Computed values

With r²SCAN+rVV10, we obtain for a statistically disordered mixed crystal of Bi0.467As1.533Te3 (space group R-3m, #166) a formation energy per atom of 0.0 eV/atom.
Calculations on substitutional zirconium on the neodymium site (Zr(Nd)) in Na3NdSc2Te6 (space group C2/m, #12) with DD-RSH-CAM (remark: 4f levels left out) yield a (0/+) donor level above the valence band of 1.19 eV, a (0/+) donor level below the conduction band of 0.63 eV, a (-/0) acceptor level above the valence band of 1.77 eV and a (-/0) acceptor level below the conduction band of 0.05 eV.
With HSE06 hybrid DFT, we obtain for a complex of silicon on the nitrogen site and substitutional carbon on the nitrogen site (Si(N)–C(N)) in beta-silicon nitride a pair binding energy (EF at midgap, positive if bound) of 2.42 eV, a pair binding energy (EF at the CBM, positive if bound) of -0.23 eV and a pair binding energy (neutral pair from neutral constituents, positive if bound) of 4.04 eV.
With r²SCAN with HSE06 band edges, we obtain for a vacancy on the boron sublattice (V(B)) in BiB2O4F (space group P3_2, #145) (under growth conditions most conducive to the defect, on the 3a site at (0.02, 0.4, 0.45)) (remark: further charges may be stable) an energy of defect formation with the Fermi level at the gap centre of 2.07 eV.
With r2SCAN meta-GGA, we obtain for the HfSb (110) surface (space group P2_13, #198) (Sb-terminated, with HfSb beneath) an outward shift δz of outer Sb atoms with respect to mid-slab of 0.06 angstrom.
Calculations on the AuGa (100) surface (space group Pnma, #62) (Ga-terminated, with 2 Au beneath) with r2SCAN meta-GGA yield a work function Φ of 4.5 eV.
With HSE06 hybrid DFT, we obtain for a random alloy of Cu2CdSnTe3Se (space group I-42m) a theoretical band gap including spin-orbit coupling of 0.49 eV and a theoretical bowing parameter b of the energy gap of 0.26 eV.
With r²SCAN with HSE06 band edges, we obtain for F on O's site in Ba2CaPd3O6 (space group Fmmm) (site 32p at 0.19 0.12 0.4, in the growth that favours it most) (remark: further charges may be stable) an E_f(q = +1, EF = E_VBM) of 0.63 eV, an E_f(q = 0, EF = E_VBM) of 2.01 eV and an E_f(q = -1, EF = E_VBM) of 3.75 eV.